Computed values

Bi₂NY₄ (I4/mmm, No. 139) by r2SCAN+rVV10 -> small-sphere absorption in water over the 400–700 nm range 14 μm²/μm³, small-sphere absorption in water over the 700–1350 nm range 12 μm²/μm³